PBE run on MnLi4F7 (F-43m) (remark: doubtful) finished: density of states within about 0.4 eV of the Fermi level = 0.222 states/eV per atom, spin polarisation near the Fermi level = 100 %